Simulation summary

| crystal | space group | system | method | result |
|---|---|---|---|---|
| α-molybdenum digermanide | - | +1% [001] uniaxial strain | SevenNet-0 (machine-learned potential) | E_strain 0.759 meV atom⁻¹; applied uniaxial stress (σ > 0 for tension) 1.494 GPa |
| tetragonal ordered CdTe₀.₅Se₀.₅ | #115 | biaxial ε∥ = -2.4%, (110) plane | Stillinger-Weber (force field) | E_strain 8.817 meV atom⁻¹; direction-averaged in-plane stress σip (positive for tension) -1.955 GPa |